## TaPd2Ag in P4/mmm
r2SCAN meta-GGA results
density of states at the Fermi level with spin-orbit coupling: 0.54 per eV per atom

## ZrRhPd in Cm
r2SCAN meta-GGA results
ε2^inter(3 eV): 22
ε2^inter(5 eV): 13

## Y8SiTe4Se3 in R-3m
r2SCAN+rVV10 results
remark: metallic, and in good metals electrons carry most of the heat
Pugh's ratio B/G: 1.70
longitudinal wave speed cL: 4.71 km/s
shear wave velocity: 2.70 km/s
average sound speed v_avg: 3.00 km/s
ΘD: 300 K
amorphous limit of the lattice thermal conductivity: 0.63 W m-1 K-1

## L21 HfMnRh2
r2SCAN meta-GGA results
Hf–Rh nearest-neighbor distance: 2.73 angstrom
Mn–Rh nearest-neighbor distance: 2.73 angstrom

## Ba3TiSn2O9 in P-3m1
r2SCAN meta-GGA results
5p-projected electron count per Ba site in the occupied bands: 5.9
Ba 5p-band center vs. VBM (occupied states): -10.18 eV
3d-projected electron count per Ti site in the occupied bands: 2.0
Ti 3d-band center vs. VBM (occupied states): -2.81 eV
5s-projected electron count per Sn site in the occupied bands: 0.6
Sn 5s-band center vs. VBM (occupied states): -6.57 eV

## ScZr2Ga in P4/mmm
r2SCAN meta-GGA results
bare Drude plasma energy: 3.29 eV
smallest eigenvalue of the unscreened plasma frequency tensor: 3.23 eV
lowest plasmon energy: 14.63 eV
plasmonic quality factor −ε1/ε2 at 633 nm: 0.43
percentage of solar radiation absorbed by an opaque slab: 38 %
VLT (10 nm film): 25 %

## C10H8N4O2 in P2_1/c
r2SCAN+rVV10 results
average C Bader charge: 0.68 e
average H Bader charge: 0.10 e
average O Bader charge: -1.14 e
average N Bader charge: -1.32 e

## TaMn2B4 in Immm
r2SCAN meta-GGA results
ε2^inter(0.5 eV): 39
ε2^inter(0.75 eV): 35
ε2^inter(1 eV): 34
ε2^inter(1.25 eV): 32
ε2^inter(1.5 eV): 29
ε2^inter(2 eV): 24

## Ba3OsO7 in P4/mbm
r2SCAN meta-GGA results
band gap Eg neglecting spin-orbit coupling (r2SCAN): 0.44 eV

## Cd2(AsO4)F in C2/c
r2SCAN meta-GGA results
4d-projected electron count per Cd site in the occupied bands: 9.9
Cd 4d-band center vs. VBM (occupied states): -5.89 eV
4s-projected electron count per As site in the occupied bands: 0.5
As 4s-band center vs. VBM (occupied states): -8.35 eV
4p-projected electron count per As site in the occupied bands: 1.2
As 4p-band center vs. VBM (occupied states): -4.42 eV

## Rb3Mn2Br5Cl2 in I4/mmm
r2SCAN+U+rVV10 shifted to the HSE06 gap results
n(E ⊥ c) at 589 nm: 1.81
refractive index nc at 589 nm: 1.79

## Rb2TlBiBr6 in P2_1/c
r2SCAN+rVV10 results
4p-projected electron count per Rb site in the occupied bands: 6.0
Rb 4p-band center vs. VBM (occupied states): -10.09 eV
6s-projected electron count per Tl site in the occupied bands: 1.9
Tl 6s-band center vs. VBM (occupied states): -3.91 eV
6p-projected electron count per Tl site in the occupied bands: 0.9
6s-projected electron count per Bi site in the occupied bands: 2.0